Computed values

compound  symmetry  system  theory  remark  result
adsorbed H2S on clean anatase-TiO2(001)  -  adsorbed without dissociation, 0.78/nm²  r²SCAN+rVV10  the real surface's reconstruction is left out; at best metastable, as a reacted form is lower in r2SCAN+rVV10; a bond of the surface opens  net Bader charge on the adsorbate 0.12 e; vacuum level shift on adsorption -0.02 eV
fluorite-type nickel disilicide  -  -  r2SCAN  not checked against measurements  Fermi surface area summed over both spins 22.2 Å⁻²; mean Fermi velocity 8.11 ×10⁵ m/s; density of states at the Fermi level 0.272 states/(eV atom)
tetragonal (P42/nmc) HfO2 with Ca on 6.25% of the cation sites and compensating vacancies on 3.12% of the O sites  -  clamped to the polar phase's (001) plane at 0% biaxial strain, in its own lowest orientation, one quasi-random Hf30Ca2O62 cell  r²SCAN+rVV10  not checked against measurements; the tetragonal cell is distorted, and is tetragonal only on average  shortest edge of the pseudocubic cell 5.023 Å; middle edge of the pseudocubic cell 5.079 Å; longest edge of the pseudocubic cell 5.241 Å
C dangling bond back-bonded to three Si atoms near the interface of SiO2 on the polar faces of 4H-SiC (model 3)  -  d = 0.9 Å into 4H-SiC, interface 2: SiO2/C-face 4H-SiC(000-1)  TASK  one site in one model; one charge is only metastable; the same calculation in HSE06 failed its lab check  transition level above valence band of 4H-SiC (+1/0) -0.33 eV
individual Mn adatom on the (2×1) reconstruction of Si(100) with all dimer atoms singly Cl-terminated  -  -  PBEsol  the same calculation in r2SCAN+rVV10 missed its lab check on metal adatoms; the adatom is metastable, as it's lower once it enters or rearranges the surface  adsorption energy from the free atom (negative if bound) -2.061 eV
the reaction Ru(dmpd)2* → Ru(CH3C(CH)CHC(CH2)CH3)(dmpd)* + H* on Ru(0001)  -  dmpd: 2,4-dimethylpentadienyl  harmonic transition-state theory on RPBE//rev-vdW-DF2  the barrier may be too low, as DFT didn't follow the whole path; no saddle, as the path falls straight to the products; the reactant is unbound in this method, so this means little  log10 of the forward rate constant in s⁻¹ (200 °C) 8.4; log10 of the forward rate constant in s⁻¹ (300 °C) 9.2; log10 of the forward rate constant in s⁻¹ (400 °C) 9.7
amorphous SiO2 with 4.1 OH per nm²  -  N atom (in a molecule with no bond to the surface; bonded to 2 H and N; accepting 2 H bonds from O; one of 2 alike) of intact adsorbed N2H4, coverage 0.69 per nm²  HSE06 ΔSCF on r²SCAN+rVV10 geometries  its lab check passed, but had no case like this; one small patch, and a learned potential made the glass; the surface is metastable, as it has a lower form  core-level N 1s binding energy (from the vacuum level of the adsorbate-free surface, calibrated to one measured line) 407.06 eV
gas-phase ion-pair formation e⁻ + InMe2(StBu) → InMe(StBu)⁺ + CH3⁻ + e⁻  -  -  ωB97M-V//ωB97X-D3(BJ)  not checked against measurements  thermochemical threshold energy at 0 K 8.72 eV
aqueous cleavage of the Si-O bond of Si(CH3)3-OSiH3 (a cluster model of a low-k organosilicate) by HO2⁻ (keeping its O-O bond)  -  microsolvated by 3 extra waters, 1 mol/L etchant, associative route  ωB97M-V/SMD//B3LYP-D4  this method missed its lab check; the change with temperature is unreliable  Gibbs energy barrier at 80 °C (largest rise from the reactants or any minimum reached first) 69.3 kJ/mol; log10 of the Eyring rate per bond in s⁻¹ (80 °C, 1 mol/L of etchant) 2.6
amorphous mixed oxide of indium, gallium and zinc in the atomic proportions 5:1:3  -  O atom (bonded to 1 In, 1 Ga and 1 Zn at 1.87 to 2.18 Å), quenched sample no. 2, free of defects  LAK on r²SCAN geometries  such values missed their lab check; a learned potential made the glass  quadrupole coupling C_Q of ¹⁷O 3.42 MHz
gas-phase dissociative ionization e⁻ + AuMe2(PMe3) → AuMe(PMe3) + CH3⁺ + 2 e⁻  -  -  ωB97M-V//ωB97X-D3(BJ)  not checked against measurements  thermochemical threshold energy at 0 K 9.94 eV
amorphous mixed oxide of indium, gallium and zinc in the atomic proportions 1:3:2  -  Zn atom (bonded to 4 O; 2.44 Å from the defect) at interstitial H (charge -1; as H on metal; nearest metals Zn at 1.7 Å, Zn at 1.7 Å, Zn at 2.4 Å, Zn at 3.1 Å and In at 3.1 Å)  r2SCAN  such values missed their lab check; a learned potential made the glass; usually not the lowest form at this charge  quadrupole coupling C_Q of ⁶⁷Zn 16.1 MHz; field-gradient asymmetry η 0.38
4H-silicon carbide  P6_3mc  interstitial carbon (C_{i}), overall spin moment 2 μB when the defect charge is 0, 1 μB when it is -1, metastable arrangement when it is 0  DD-r²SCAN  -  transition level above valence band (0/-1) 2.67 eV; transition level below conduction band (0/-1) 0.83 eV
aqueous [Sn(SO4)(H2O)3]  -  seesaw, singlet, ligand bound by 1 sulfuryl O; ligand, in any protonation state: sulfate  B3LYP-D4/C-PCM with 12 explicit outer waters  -  mean bond length from Sn to the ligand's sulfuryl O 2.220 Å; mean bond length from Sn to water 2.404 Å; number of hydrogen bonds donated to the outer waters 3; number of hydrogen bonds accepted from the outer waters 5
tetragonal PbTiO3(001) thin film (space group P4mm) with palladium (001) top and bottom electrodes shorted together  -  17 cation planes thick, ending in PbO, fcc Pd strained to fit the film, abrupt single-domain model, at the interface that the polarization points away from  r²SCAN+rVV10  not checked against measurements  distance from the film's outermost cations to the electrode's first plane 2.56 Å; buckling of the electrode's first plane 0.27 Å; Bader charge of the nearer half of the electrode 1.04 e/nm²; mean Bader charge of the film's outermost O -1.09 e; greatest height of the film's O beyond its outermost cations 0.43 Å
magnesium oxide  Fm-3m  sodium-boron pair (Na_{Mg}–B_{Mg}), charge 0, Cs symmetry, local vibrational mode: the 3rd highest of 4, mostly of atoms other than the defect's B and Na  RPBE at r²SCAN's lattice  its lab check passed, but had no case like this  harmonic wavenumber 833 cm-1
amorphous Al2O3 with 7.2 OH per nm²  -  MoO2Cl2 adsorbed on a full inhibitor layer of trichloro(propyl)silane (bound by Si(nPr)Cl3 + H* → SiC3H7Cl2* + HCl; 2.7 per nm²), 1.11 nm² cell  transition-state theory on r²SCAN+rVV10  not checked against measurements; one patch of a glass that a learned potential made; the slab has a lower form; with estimated vibrations  Arrhenius activation energy of molecular desorption (400 °C) 0.59 eV; log10 of the prefactor of molecular desorption in s⁻¹ (400 °C) 16.4; log10 of the rate constant of molecular desorption in s⁻¹ (250 °C) 10.7; log10 of the rate constant of molecular desorption in s⁻¹ (400 °C) 12.0; log10 of the rate constant of molecular desorption in s⁻¹ (550 °C) 12.8
O vacancy occupied by a single H atom in amorphous In-Sn-Zn-O (In:Sn:Zn = 3:1:2)  -  site-averaged  HSE06  a learned potential made the glass; not checked against measurements; the RPA puts such levels lower in energy; some of its traps are shallow in r2SCAN, and may ionise in a larger cell  transition level below conduction band (+1/-1) -1.03 eV; transition level below conduction band (+1/-1, after any downhill hop at each charge) -1.11 eV
initially bare Mo(110), after adsorbing 7.2 Cl per nm²  -  0.84 nm² cell  r²SCAN+rVV10  from a provisional projection  mean Cl-Mo ICOHP (added Cl bonded to 3 Mo) -2.00 eV; mean Cl-Mo bond order ICOBI (added Cl bonded to 3 Mo) 0.29
gas-phase dissociation AlMe⁺ → Al⁺ + CH3  -  -  ωB97M-V//ωB97X-D3(BJ)  not checked against measurements  dissociation energy at 0 K 1.04 eV
rutile germanium dioxide  P4_2/mnm  vacancy-silicon pair (V_{Ge}–Si_{Ge}), charge state -4, C1 symmetry, close to Cs  PBEsol at r²SCAN's lattice  -  bond length Si-O (the shortest at the defect) 1.664 Å
gas-phase oxidative addition Ru(cymene) + HCl → RuH(cymene)Cl  -  cymene: p-cymene  ωB97X-D3(BJ) (ωB97X-V for some structures)  -  reaction entropy at 298 K and 1 bar -160.1 J/(mol K); zero-point contribution to the reaction enthalpy 13.6 kJ/mol
wurtzite GaN doped with O (6.25% of anion sites), charge-compensated by cation vacancies (2.08% of cation sites)  -  stress-free Ga47N45O3 supercell, coherent polarization reversal via the layered hexagonal structure  PBEsol  the same calculation in r2SCAN+rVV10 missed its lab check; real films switch at far lower fields  intrinsic coercive field from the path's steepest slope (forward) 39.0 MV/cm; intrinsic coercive field from the path's steepest slope (backward) 39.0 MV/cm
low-density a-InGaZnO4 model with ρ = 4.75 g·cm⁻³  -  Ga atom (bonded to 4 O; 3.09 Å from the defect) at an O vacancy holding two H (charge +2; as one H on metal and a hydroxyl; the missing O was bonded to 1 In, 1 Ga and 1 Zn; nearest metals Ga at 1.8 Å, In at 2.1 Å, Zn at 2.6 Å, Ga at 3.1 Å and Zn at 3.8 Å)  HSE06 on r²SCAN geometries  such values missed their lab check; a learned potential made the glass  quadrupole coupling C_Q of ⁷¹Ga 12.6 MHz